DFT-HSE06 predicts that an N vacancy plus S close to the interface between SiO2 and a polar face of GaN (1.3 Å deep in GaN, interface 1, Ga-face (0001) GaN/SiO2) (remark: one site in one model; shallow levels aren't counted; the defect moves or rebonds away from this site) has a most stable defect charge state with the Fermi energy at the valence-band maximum of GaN of 1 e and a most stable defect charge when the Fermi energy is at the bottom of the GaN conduction band of -1 e.

DFT-r2SCAN predicts that an N vacancy near the interface of Al2SiO5 on GaN(0001) (6.1 Å into the GaN from interface 2, the N face, (000-1), of GaN against Al2SiO5, at a site bonded to 4 Ga) (remark: one site in one model; shallow levels aren't counted) has a most stable defect charge state with the Fermi energy at the valence-band maximum of GaN of 3 e and a most stable defect charge when the Fermi energy is at the bottom of the GaN conduction band of 1 e.